With r2SCAN, we obtain for the 237Np Mössbauer spectrum of Th3NpN6 (R-3) a mean IS (vs. NpAl2) of -49 mm/s.

With r2SCAN, we obtain for the 237Np Mössbauer spectrum of NpB12H12 (P1) a mean IS (vs. NpAl2) of 59 mm/s.

Calculations on the Mössbauer hyperfine parameters of 237Np in K2Np3O14Te2 (P-1, #2) with r2SCAN yield a mean IS (vs. NpAl2) of -51 mm/s.

Calculations on the Mössbauer hyperfine parameters of 237Np in Np3LiNa2Se6 (C2/m, #12) with r2SCAN+rVV10 yield a mean IS (vs. NpAl2) of 23 mm/s.

With r2SCAN, we obtain for the 237Np Mössbauer spectrum of Cs4Np3Si4O17 (C2/m) a mean IS (vs. NpAl2) of -27 mm/s.

Calculations on the Mössbauer hyperfine parameters of 237Np in Np2Al2O5 (P4/mmm, #123) with r2SCAN yield a mean IS (vs. NpAl2) of 35 mm/s.

Calculations on the 237Np Mössbauer spectrum of Na4ScNp3N8 (C2/m) with r2SCAN yield a mean IS (vs. NpAl2) of -41 mm/s.

With r2SCAN, we obtain for the Mössbauer hyperfine parameters of 237Np in Np2SrCs3O9 (P3m1, #156) a mean IS (vs. NpAl2) of -68 mm/s.

With r2SCAN+rVV10, we obtain for the 237Np Mössbauer spectrum of Cs2LiNp3S8 (P1) a mean IS (vs. NpAl2) of -9 mm/s.

Calculations on the Mössbauer hyperfine parameters of 237Np in Np2NiK3O9 (P3m1, #156) with r2SCAN yield a mean IS (vs. NpAl2) of -67 mm/s.

With r2SCAN, we obtain for the 237Np Mössbauer spectrum of CrNp8S17 (C2/m) a mean IS (vs. NpAl2) of 4 mm/s.

Calculations on the Mössbauer hyperfine parameters of 237Np in Np3LiCs4O12 (I4/mmm, #139) with r2SCAN yield a mean IS (vs. NpAl2) of -62 mm/s.

Calculations on the 237Np Mössbauer spectrum of K3SrNp2O9 (P3m1) with r2SCAN yield a mean IS (vs. NpAl2) of -70 mm/s.

With r2SCAN, we obtain for the Mössbauer hyperfine parameters of 237Np in Np3LaCs4O12 (I4/mmm, #139) a mean IS (vs. NpAl2) of -48 mm/s.

With r2SCAN, we obtain for the Mössbauer hyperfine parameters of 237Np in Np3AcTl4O12 (C2/m, #12) a mean IS (vs. NpAl2) of -51 mm/s.

Calculations on the Mössbauer hyperfine parameters of 237Np in Np3CdRb2S8 (Cm, #8) with r2SCAN+rVV10 yield a mean IS (vs. NpAl2) of -4 mm/s.

With r2SCAN, we obtain for the Mössbauer hyperfine parameters of 237Np in Np3S6H (Cmc2_1, #36) a mean IS (vs. NpAl2) of 8 mm/s.

Calculations on the Mössbauer hyperfine parameters of 237Np in Np3LiK4O12 (I4/mmm, #139) with r2SCAN yield a mean IS (vs. NpAl2) of -67 mm/s.

With r2SCAN, we obtain for the Mössbauer hyperfine parameters of 237Np in Np2La3O10 (P-1, #2) a mean IS (vs. NpAl2) of -40 mm/s.

With r2SCAN, we obtain for the Mössbauer hyperfine parameters of 237Np in Np3NiK2O12 (P-1, #2) a mean IS (vs. NpAl2) of -71 mm/s.

With r2SCAN, we obtain for the Mössbauer hyperfine parameters of 237Np in Np3LiRb4O12 (I4/mmm, #139) a mean IS (vs. NpAl2) of -65 mm/s.